Formula  Case  Method  Remark  Result
silicon at a Σ = 27 (115)[1-10] symmetrical tilt boundary in an fcc copper bicrystal  one solute atom per 1.00 nm²  RPBE  only its sign in r2SCAN was checked against measurements  Rice-Wang change in the work of separation per solute atom (negative if embrittling) (solute left where the cleavage finds it) 0.01 eV
step (CH3)2NNH2* → CH3N(CH2)NH2* + H* on hfac-precovered Ru(0001) (1.3 hfac/nm²)  1.59 nm² cell, hfac: hexafluoroacetylacetonate  harmonic transition-state theory on rev-vdW-DF2  this method missed its lab check on clean surfaces' barriers; may be too fast, as any rise to the separated fragments isn't counted  log10 of the forward rate constant in s⁻¹ (200 °C) 8.4; log10 of the forward rate constant in s⁻¹ (300 °C) 9.2; log10 of the forward rate constant in s⁻¹ (400 °C) 9.8